alpha-silicon nitride, Sr atom occupying a Si lattice site, Wyckoff position 6c, coordinated by 4 N at an average distance of 1.74 Å by HSE06 (remark: this charge state isn't settled) → shortest Sr–N bond length, q = +3 2.46 angstrom, off-centre displacement of the Sr atom at charge +3 2.08 angstrom, shortest Sr–N bond length, q = 0 2.39 angstrom, off-centre displacement of the Sr atom at charge 0 2.19 angstrom, shortest Sr–N bond length, q = -1 2.40 angstrom, off-centre displacement of the Sr atom at charge -1 2.20 angstrom
wurtzite aluminum nitride (P6_3mc), Sr atom occupying an Al lattice site by DD-RSH-CAM → shortest Sr–N bond length, q = -1 2.28 angstrom, off-centre displacement of the Sr atom at charge -1 0.01 angstrom
h-boron nitride, Sr atom occupying a B lattice site by DD-RSH-CAM → shortest Sr–N bond length, q = +1 2.39 angstrom, off-centre displacement of the Sr atom at charge +1 1.39 angstrom, shortest Sr–N bond length, q = 0 2.27 angstrom, off-centre displacement of the Sr atom at charge 0 1.22 angstrom, shortest Sr–N bond length, q = -1 2.25 angstrom, off-centre displacement of the Sr atom at charge -1 1.15 angstrom